First-principles data

GGA-PBEsol run on orthorhombic Mo₃N₄ (molybdenum nitride) (No. 58) finished: shear modulus of elasticity = 198 GPa, tensile modulus = 486 GPa
GGA-PBEsol run on trigonal Ca₃Ta₂N₄ (calcium tantalum nitride) (No. 164) finished: shear modulus of elasticity = 39 GPa, tensile modulus = 107 GPa
r2SCAN+rVV10 run on orthorhombic Cs₃TaTe₂S₂ (No. 62) finished: shear modulus of elasticity = 6.3 GPa, tensile modulus = 16.6 GPa
r²SCAN run on monoclinic ZrO(O₂) (No. 11) finished: shear modulus of elasticity = 43 GPa, tensile modulus = 105 GPa
r²SCAN run on orthorhombic MoNiB (molybdenum nickel boride) (No. 62) finished: shear modulus of elasticity = 164 GPa, tensile modulus = 418 GPa
r²SCAN run on tetragonal YZr₄C₄O (No. 87) finished: shear modulus of elasticity = 159 GPa, tensile modulus = 379 GPa
r²SCAN run on dolomite calcium magnesium dicarbonate (No. 148) finished: shear modulus of elasticity = 48 GPa, tensile modulus = 123 GPa; vs experiment: shear modulus 45 GPa (dolomite, isotropic polycrystal average), Young's modulus 116.6 GPa (dolomite)
r2SCAN+rVV10 run on triclinic Ca₃SiO₄I₂ (No. 2) finished: shear modulus of elasticity = 13 GPa, tensile modulus = 34 GPa